Calculated properties

Formula	Symmetry	System	Method	Remark	Result
monoclinic HfO2	P21/c, #14	N atom occupying an O lattice site paired with a Zr atom occupying a Hf lattice site, charge +2, spin 1/2, on the O site with 3 Hf at a mean 2.08 Å, about C1 symmetry, nucleus: O with 3 Hf at 2.05 to 2.11 Å, 2.69 Å from the atom with the most spin	r2SCAN on HSE06 geometries	in a test radical the isotropic part was over 25% off the all-electron value	isotropic part of the ¹⁷O hyperfine tensor -10.9 MHz; ¹⁷O dipolar hyperfine coupling T (A∥ = a_iso + 2T) -5.74 MHz
gas-phase reaction Rh[MeC(NMe)2](CO)2 + NH2 → Rh(CH3NC(CH3)NCH2)(CO)2 + NH3	-	Me-amd: N,N'-dimethylacetamidinate	PW6B95-D3(BJ)//ωB97X-D3(BJ)	the same calculation in ωB97M-V missed its lab check on transition metals' reaction enthalpies	ΔH_rxn at 298 K -95.0 kJ mol⁻¹
cubic Si (310)	Fd-3m, #227	Si atom 1.26 Å beneath the outermost atom, 18.1 Å slab relaxed in a 1×1 cell, termination sharing one atomic layer between the two cleaved sides	DFT (r2SCAN)	-	out-of-plane displacement Δz from the bulk site (positive outward) 0.29 angstrom; lateral atomic relaxation from the bulk-truncated position 0.24 angstrom; q_Bader 0.28 e; minimum Si-Si distance 2.345 angstrom
HfZrO4	Pc, #7	C atom occupying an O lattice site paired with a Sr atom occupying a Hf lattice site, polar orthorhombic phase, Hf and Zr in alternate (001) planes, charge +1, spin 1/2, on the O site with 2 Hf and 2 Zr at a mean 2.19 Å, about C1 symmetry, nucleus: Zr with 7 O at 2.01 to 2.31 Å, 3.26 Å from the atom with the most spin	PBEsol on HSE06 geometries	this charge is never the stable one; the isotropic part lacks core polarization	axial hyperfine parameter b of ⁹¹Zr (defined by A∥ = a + 2b) -2.34 MHz
a single Co adatom at an A step (with a square microfacet) of Re(0001)	-	-	transition-state theory on RPBE with r2SCAN+rVV10's prefactor	the same calculation in r2SCAN+rVV10 missed its lab check on barriers; functionals disagree on its spin; the prefactor is assumed, and may be tenfold off	exchange rate per path for step descent at 25 °C 0.20 s⁻¹; exchange rate per path for step descent at 100 °C 88 s⁻¹; exchange rate per path for step descent at 250 °C 93000 s⁻¹; exchange rate per path for step descent at 400 °C 4.4e+06 s⁻¹
reaction Rh(MeCp)(chd)* → Rh(chd)* + (MeCp)* on Rh(100)	-	chd: 1,3-cyclohexadiene	harmonic transition-state theory on RPBE//rev-vdW-DF2	the path may rise further; only an estimate, as no saddle converged	log10 of the backward rate constant in site⁻¹ s⁻¹ at 300 °C and unit coverages -5.9; log10 of the reaction probability per gas-surface collision at 300 °C -8.5
amorphous NbN with one Nb atom replaced by Pt	-	mean of the per-site values	DFT (r2SCAN)	not checked against measurements; a learned potential made the glass	substitution energy with bulk Pt and bulk Nb as reference states 2.20 eV
α-cristobalite SiO2(101) surface with 2.4 trimethylsiloxy and 2.4 OH groups per nm²	-	band of the rock of CH3 bonded to Si (the highest in wavenumber of 3 such; 3 modes per cell) at the reacting site after the step O-H* + SiMe3(NMe2) → O-SiMe3* + HNMe2, 1.6 nm² per periodic cell	rev-vdW-DF2	such values missed their lab check in r2SCAN+rVV10; one of several forms of this termination; the product may have lower forms	mean harmonic wavenumber weighted by IR intensity 843 cm⁻¹
hcp Ru Σ7 (0001) twist grain boundary containing Ge	-	substitutional at the most open Ru site, one solute per 1.33 nm²	DFT (r2SCAN)	this method missed its lab check	segregation energy relative to a substitutional site in bulk Ru (negative = favorable segregation) -0.71 eV
interfacial Ni at coincident Mo(110)/w-AlN(000-1) (N-terminated)	-	one solute atom per 0.84 nm², with AlN strained 1.4% and -0.6% to fit a 6:5 surface-cell match at 19.5° rotation	RPBE	not checked against measurements; an idealized interface, with no sites tried inside the AlN	segregation energy at the preferred site with respect to the substitutional position in bulk Mo (negative = exothermic) -0.96 eV
the aqueous half-reaction [Cu(H2PO4)2(H2O)4] + e⁻ ⇌ [Cu(H2PO4)2(H2O)]⁻ + 3 H2O	-	ligand, in any protonation state: phosphate	ωB97M-V/SMD//B3LYP-D4 with no outer waters and a literature proton hydration energy	this method missed its lab check; the method's mean absolute error on like measurements is 0.49 V	E° vs SHE 0.44 V
clean Co(0001)	-	B atom (in B2H5; bonded to 4 H and B) of the adsorbed product of the step B2H6 → H* + B2H5* (B2H6 dissociates at its B-H bond), 1.19 nm⁻² coverage	r2SCAN ΔSCF on r2SCAN+rVV10 geometries	not checked against measurements; the product may have lower forms	vacuum-referenced B 1s binding-energy shift (work function of the adsorbate-free surface added) vs. gas-phase B2H6 (B bonded to 4 H and B) -3.18 eV; ΔBE_initial(B 1s) vs B bonded to 4 H and B in gas-phase B2H6 (adsorbate-free surface WF added) 0.13 eV; core-hole relaxation part of the work-function-corrected ΔEB(B 1s) w.r.t. B attached to 4 H and B in gas-phase B2H6 (adsorbate-free surface's φ added) -3.31 eV
reaction Ti(CH3CH(CH3)O)* + H* → Ti* + CH3CH(CH3)OH* on Si/Ti-terminated C54-TiSi2(131) (axes a < b < c)	-	-	RPBE//rev-vdW-DF2	this method puts whole depositions too far uphill	reaction energy at infinite separation of the adsorbed species 1.12 eV
wurtzite AlN	-	B atom occupying an Al lattice site paired with a Zr atom occupying an Al lattice site, charge 0, spin 1/2, about C1 symmetry, nucleus: N with 4 Al at 1.90 to 1.92 Å, 3.5 Å from the atom with the most spin	r2SCAN on HSE06 geometries	in a test radical the isotropic part was over 25% off the all-electron value	¹⁴N isotropic hyperfine coupling constant 8.74 MHz; ¹⁴N anisotropic hyperfine constant b (A∥ = a + 2b) 0.64 MHz
θ-Al2O3	C2/m	Fe migration by the vacancy mechanism, path: the lowest for long-range travel along one line, on Al's site, paired with a vacancy of Al, charge -3	DFT (PBEsol)	a rival form or path lies close; the supercell may bias an open shell's anisotropy; not checked against measurements	strain derivative of the migration barrier for biaxial strain in the (001) plane (tensile positive) 7 meV/%; dE_m/dε (uniaxial stress ∥ [100], tensile ε > 0) -4 meV/%
anatase (TiO2)	-	Y atom occupying a Ti lattice site paired with H in an interstitial position, q = +1, S = 1/2, approximate Cs symmetry	DD-PBE0 on HSE06 geometries	a lower, rearranged state exists	integrated spin density summed over all H sites 0.00 electrons; integrated spin density summed over all O sites 1.05 electrons; integrated spin density summed over all Ti sites -0.05 electrons; integrated spin density summed over all Y sites 0.00 electrons
the gas-phase dissociative ionization e⁻ + AsH(NEtMe)2 → As(NEtMe)2⁺ + H + 2 e⁻	-	-	ωB97M-V//ωB97X-D3(BJ)	not checked against measurements	thermochemical threshold at 0 K 8.57 eV
oxalic acid cleavage of the Ga-O bond in Ga(OH)2(H2O)-OGa(OH)2(H2O), a cluster model of Ga2O3, in aqueous solution	-	pathway with the entering group first bound to the metal, at 1 M etchant with 3 more explicit waters	LC-ωPBE-D3(BJ)/SMD//B3LYP-D4	this method missed its lab check; includes the metal's uptake of water; the metal may hold too few waters; forms with a further bridge, which can be much lower, were left out	Gibbs free energy of association of the separated reactants into the reactant complex at 25 °C -13.1 kJ mol⁻¹; Gibbs free energy change at 25 °C from the separated reactants to transition state 1 (Ga-O bond-forming step) -4.6 kJ mol⁻¹; ΔG of the first intermediate (bond unbroken, new non-aqua ligand on the metal) vs. separated reactants at 25 °C -34.8 kJ mol⁻¹; G(product complex) − G(separated reactants) at 25 °C -63.5 kJ mol⁻¹
the first transition state in the aqueous cleavage of the Si-Si bond of Si(OH)3-Si(SiH3)2GeH3 (a cluster model of SiGe) by OH⁻	-	3 further explicit waters, etchant at 1 mol/L, associative path; at this point: Si-O forms and H transfer	B3LYP-D4/C-PCM	-	r(Si–Si_leaving) 2.342 angstrom; imaginary frequency magnitude 189 cm⁻¹; internuclear distance of the nascent Si–O bond 2.357 angstrom; angle between the incoming and leaving groups at the reaction center 83 deg
4H-SiC	-	As atom occupying a Si lattice site paired with a Cl atom occupying a C lattice site, 4H polytype, charge -1, spin 1/2, on the hexagonal site of C and the hexagonal site of Si, about C1 symmetry, nucleus: Cl with 2 Si at 2.12 to 2.40 Å, part of the defect, 2.4 Å from the atom with the most spin	PBEsol on HSE06 geometries	the isotropic part lacks core polarization; in a test radical the isotropic part was over 25% off the all-electron value	isotropic hyperfine parameter A_iso of chlorine-35 11.1 MHz; axial part b of the chlorine-35 hyperfine interaction (where A∥ = a + 2b) 2.58 MHz
ligand redistribution WBr5(g) + AlI3(g) → WBr4I(g) + AlBrI2(g)	-	-	collision-limit rate theory on ωB97M-V//ωB97X-D3(BJ)	not checked against measurements; no saddle was found, and the real rate may be far lower; strong spin-orbit coupling is left out	upper bound on log10(k∞/cm³ molecule⁻¹ s⁻¹) at 100 °C -9.9; upper bound on log10(k∞/cm³ molecule⁻¹ s⁻¹) at 200 °C -9.8; upper bound on log10(k∞/cm³ molecule⁻¹ s⁻¹) at 300 °C -9.8; upper bound on log10(k∞/cm³ molecule⁻¹ s⁻¹) at 400 °C -9.8
(0001) surface of β-Si3N4 bearing 6.0 NH2 and 6.0 NH per nm², with 4.0 NH2 per nm² replaced by F	-	one impact of a neutral 50 eV Ar atom, normal incidence, aimed 0.1 Å from the highest Si atom, on a line passing 0.54 Å from H 0.8 Å above the top and 0.95 Å from N at the top, slab at 0 K, depth measured below the host's highest atom, negative above it	r2SCAN molecular dynamics	one trajectory, not a mean	E_kin of the slab at 0.8 fs 0.00 eV; E_kin of the slab at 5 fs 0.00 eV; E_kin of the slab at 9.2 fs 0.02 eV; E_kin of the slab at 13.4 fs 0.85 eV; E_kin of the slab at 18 fs 6.40 eV; E_kin of the slab at 23.3 fs 13.91 eV
acetylacetone (enol) adsorbed on bare Ge(111), with adatoms and rest atoms (2×2)	-	non-dissociative adsorption, θ = 0.60 nm⁻²	r2SCAN+rVV10	-	shortest interfacial C-Ge bond, adsorbate C to substrate Ge 2.12 angstrom; shortest interfacial O-Ge bond, adsorbate O to substrate Ge 1.92 angstrom; maximum change in C–O bond length upon adsorption 0.107 angstrom; largest-magnitude change in C-C bond length on adsorption (signed) 0.104 angstrom; maximum change in O–H bond length upon adsorption -0.060 angstrom
amorphous 2:3:1 indium-gallium-zinc oxide	-	O atom (neighbours Ga at 1.92 Å (which has 4 O), Ga at 1.97 Å (5 O), Ga at 1.98 Å (4 O), In at 2.43 Å (6 O)), pristine, quenched model 6	HSE06 ΔSCF on r2SCAN geometries	not checked against measurements; a learned potential made the glass	O 1s BE shift vs. mean O BE of the defect-free film 0.54 eV
bixbyite In2O3	Ia-3, #206	Fe atom occupying an In lattice site, S6 In site, charge state +1, 4 unpaired electrons, phonon scattering by free carriers neglected, 1e20 cm⁻³ defects	HSE06 (partly with r2SCAN force constants) + T-matrix and Boltzmann transport	the same calculation in r2SCAN missed its lab check on dopants that give free carriers; the defect's scattering is probably a little low; leaves out scattering by the defect's spin or reorientation; the change in the bonds probably reaches beyond the atoms calculated	phonon thermal conductivity at 200 K 19.0 W/(m K); phonon thermal conductivity at 400 K 8.67 W/(m K); phonon thermal conductivity at 600 K 5.93 W/(m K)
wurtzite Al0.67Sc0.33N co-doped with Ca (8.33% of cation sites) and Hf (8.33% of cation sites)	-	unstressed, one Al24Sc16Hf4Ca4N48 SQS, +P to −P along the lowest unconstrained path located, 48 f.u. switched	DFT (PBEsol)	not checked against measurements	switching barrier Eb 20.3 meV per formula unit
zinc-blende SiGe	F-43m	Sn on Ge's site next to a vacancy of Si, an ordered alloy, charge +1, spin 1/2, about Cs symmetry, nucleus: Si with 4 Ge at 2.40 Å, 6.09 Å from the atom with the most spin, mean of 2 alike	DD-PBE0 on HSE06 geometries	sensitive to the k-mesh	Voronoi spin population of the atom 0.014 electrons
clean Cu(111)	-	band of the wag of CH2 bonded to C and S (mixed with the rock of CH3 bonded to C; one mode per cell) at the reacting site after the step EtSH → SEt* + H* (EtSH dissociates at a bond to H), 0.9 nm² per periodic cell	rev-vdW-DF2	not checked against measurements; the product may have lower forms	IR band intensity per simulation cell (electric field along the surface normal) 11 km/mol
antipolar Pbca phase of Hf0.5Zr0.5O2 with Gd substituted on 12.5% of the cation sites and 3.12% of the O sites vacant for charge compensation	-	on a (111) polar-phase template at -2% epitaxial strain, in its own energetically favored orientation, one Hf14Zr14Gd4O62 quasirandom configuration	DFT-LDA	not checked against measurements; 4f levels left out	theoretical bandgap energy (counting any defect levels) 3.84 eV
clean Ni(111)	-	surface Ni atom (bonded to 9 Ni, and to Cl of the adsorbate; level with the adsorbate-free surface's top heavy atom; one of 3 alike) beside the adsorbed product of the step MoO2Cl2 → MoO2Cl* + Cl*, 1.20 nm⁻² coverage	r2SCAN on r2SCAN+rVV10 geometries	the product may have lower forms	net Bader charge of the nickel atom in the ground state 0.12 e; Bader charge on Ni in the core-hole state, including the charge of the hole 0.25 e; local spin moment ms(Ni) in the ground state 0.75 μB; Ni local magnetic moment (spin part, with core hole) -0.04 μB; spread of the Ni 2p3/2 initial-state shifts across like atoms (highest minus lowest) 0.10 eV
one W atom on a substrate-free 1T-TiS2 single layer with an isolated S vacancy in the upper atomic plane of S	-	-	r2SCAN+rVV10	not checked against measurements; a lower path may be missing; a trap on the path costs more to leave; assumes that the spin changes freely	energy barrier for penetration through the sheet from above, measured from the landing site 0.60 eV; ΔE‡ for upward passage through the sheet, relative to the landing site on the lower face 1.11 eV
bare Mo(110)	-	one impact of a neutral 75 eV Ar atom, incident along the normal, aimed at a point 0.1 Å from the highest Mo atom, on a line that passes 0.10 Å from Mo at the top and 1.47 Å from Mo 2.1 Å below the top, slab at 0 K, depths below the host's highest atom, negative above it	r2SCAN molecular dynamics	one trajectory, not a mean	E_kin of the slab at 682.9 fs 8.53 eV